| formula | symmetry | case | theory | result |
|---|---|---|---|---|
| VRh2 | - | (100) slab, about 10 Å thick, with Pt for the outermost Rh | OFR2 | density of states within about 0.2 eV of the Fermi level 1.021 states/eV per atom |
| Nb2MoZn | P4/mmm | (110) surface, 9.2 Å film | DFT-r2SCAN | density of states within about 0.2 eV of the Fermi level 0.762 states/eV per atom |
| SrPd5Bi2(001) slab | Immm, #71 | 17.2 Å film | DFT-PBEsol | density of states within about 0.2 eV of the Fermi level 0.658 states/eV per atom |
| Pt2Cu | - | (0001) film, about 13 Å thick, with Au for the outermost Pt | DFT-r2SCAN | density of states within about 0.2 eV of the Fermi level 0.462 states/eV per atom |
| Au5Cu4Ga2 | C2/m | (001) surface, 9.6 Å film | DFT-PBEsol | density of states within about 0.2 eV of the Fermi level 0.353 states/eV per atom |
| Ba2LuWO6(110) slab | Fm-3m, #225 | 5.9 Å film | DFT-PBEsol | density of states within about 0.2 eV of the Fermi level 0.499 states/eV per atom |
| RuNiGeSi(100) slab | P21, #4 | 4.6 Å film | DFT-PBEsol | density of states within about 0.2 eV of the Fermi level 0.693 states/eV per atom |
| Co2Pt(100) slab | C2/m, #12 | 11.6 Å film | DFT-PBEsol | density of states within about 0.2 eV of the Fermi level 1.153 states/eV per atom; spin polarisation near the Fermi level -68.02 %; largest spin moment on one atom 2.006 μB |